Computed values

With MACE-MPA-0 (machine-learned potential), we obtain for monoclinic C4MoTa2V in C2/m (ε_biax = +2% in the (001) plane) a mean atomic volume of 11 A^3/atom.
Calculations on tetragonal Ba2LaO6Ta in P4/mmm with PBE yield a mean atomic volume of 17 A^3/atom.
With SevenNet-l3i5+D3(BJ) (machine-learned potential), we obtain for orthorhombic AgGaSeTe in I2_12_12_1 a mean atomic volume of 27 A^3/atom.
With PBEsol, we obtain for tetragonal O5TiW in I4mm (4 GPa) a mean atomic volume of 17 A^3/atom.
Calculations on orthorhombic ordered PbZr0.5Ti0.5O3 in Pmm2 (10 GPa) with r2SCAN yield a mean atomic volume of 13 A^3/atom.
With PET-OMat-S (machine-learned potential), we obtain for tetragonal CrO9W2 in P4/mmm a mean atomic volume of 14 A^3/atom.
Calculations on rhombohedral ordered Ta0.5Nb0.5C in R-3m (ε_biax = -3% in the (0001) plane) with PBE yield a mean atomic volume of 11 A^3/atom.
Calculations on tetragonal Ge2LaNaO6 in I-42m with PBEsol yield a mean atomic volume of 11 A^3/atom.